DFT results

* Rb2HfBr4I2 (C2/m): hybrid DFT (HSE06) calculated band gap Eg 3.84 eV